When zinc-blende cadmium sulphide (F-43m, No. 216) is calculated with PBEsol, the G$_{VRH}$ is 17.50 GPa, the VRH Young's modulus is 47.91 GPa, the elastic constant C$_{11}$ is 73.89 GPa, the elastic constant C$_{12}$ is 54.64 GPa and the elastic constant C$_{44}$ is 26.08 GPa. Experiment gives CdS (P63mc) a shear modulus of 15 GPa and a Young's modulus of 45 GPa.